Ge3O4 (P42/mbc)
functional: r2SCAN shifted to the HSE06 gap
RI (long-wavelength limit): 2.14
ε∞: 4.58
n(589 nm): 2.23
optical anisotropy Δn in the long-wavelength limit: 0.052
optical birefringence at 589 nm: 0.065
Abbe value: 17

La6CoGe2S14 (P3)
functional: r2SCAN shifted to the HSE06 gap
RI (long-wavelength limit): 2.40
ε∞: 5.78
n(589 nm): 2.51
optical anisotropy Δn in the long-wavelength limit: 0.013
optical birefringence at 589 nm: 0.013
Abbe value: 18

LiCo(CO3)(PO4) (P2_1)
functional: r2SCAN+U shifted to the HSE06 gap
RI (long-wavelength limit): 2.02
ε∞: 4.09
n(589 nm): 2.22
optical anisotropy Δn in the long-wavelength limit: 0.274
optical birefringence at 589 nm: 0.368
photon energy hν at the 1 per micron onset of direct absorption: 2.76 eV

K3WF8 (Cmc2_1)
functional: r2SCAN+U shifted to the HSE06 gap
RI (long-wavelength limit): 1.53
ε∞: 2.35
n(589 nm): 1.55
optical anisotropy Δn in the long-wavelength limit: 0.014
optical birefringence at 589 nm: 0.014
photon energy hν at the 1 per micron onset of direct absorption: 3.65 eV